| compound | space group | method | remark | result | experiment |
|---|---|---|---|---|---|
| Cs2NaAlCl6 | Fm-3m | DFT (r2SCAN) | - | mass density 3.220 g/cm3; mean nearest-neighbor separation 2.652 Å; unit cell dimension a 10.29 Å; ⟨d<sub>NN</sub>⟩ (Na site, 6-fold coordination) 2.799 Å | - |
| Au1 Cu2 In2 | #156 | DFT (r2SCAN) | - | mass density 10.32 g/cm3; mean nearest-neighbor separation 2.602 Å; unit cell dimension a 4.400 Å; c 5.317 Å; ⟨d<sub>NN</sub>⟩ (Cu site, 11-fold coordination) 2.771 Å | - |
| Ir1 Li4 O4 | #12 | DFT (r2SCAN) | not the ground state | mass density 4.333 g/cm3; mean nearest-neighbor separation 1.915 Å; unit cell dimension a 8.215 Å; cell parameter along the b axis 5.422 Å; c 5.239 Å; lattice parameter β (conventional cell) 111.1 degrees | - |
| Cd3PbSe4 | Pmmm | DFT (r2SCAN) | - | mass density 7.267 g/cm3; mean nearest-neighbor separation 2.851 Å; unit cell dimension a 4.086 Å; cell parameter along the b axis 5.869 Å; c 8.198 Å; ⟨d<sub>NN</sub>⟩ (Cd site, 6-fold coordination) 2.884 Å | - |
| Fr1 Ga1 Te2 | #194 | hybrid DFT (HSE06) | - | mass density 6.493 g/cm3; mean nearest-neighbor separation 3.124 Å; unit cell dimension a 4.244 Å; c 17.97 Å; ⟨d<sub>NN</sub>⟩ (Ga site, 6-fold coordination) 2.879 Å | - |
| Ce1 Ni1 O3 | #167 | DFT (PBEsol) | not the ground state; doubtful | mass density 7.625 g/cm3; mean nearest-neighbor separation 2.008 Å; unit cell dimension a 5.449 Å; c 12.54 Å; ⟨d<sub>NN</sub>⟩ (Ce site, 9-fold coordination) 2.522 Å | - |
| Bi1 Ga5 P4 | #160 | DFT (r2SCAN) | - | mass density 5.073 g/cm3; mean nearest-neighbor separation 2.390 Å; unit cell dimension a 3.968 Å; c 49.08 Å; ⟨d<sub>NN</sub>⟩ (Bi site, 4-fold coordination) 2.633 Å | - |
| lithium bismuthide (Li<sub>3</sub>Bi) | #194 | hybrid DFT (HSE06) | - | mass density 4.595 g/cm3; mean nearest-neighbor separation 2.749 Å; unit cell dimension a 4.759 Å; c 8.468 Å; ⟨d<sub>NN</sub>⟩ (Bi site, 11-fold coordination) 2.945 Å | Li3Bi (cubic, Fm-3m): density 4.98 g/cm³ |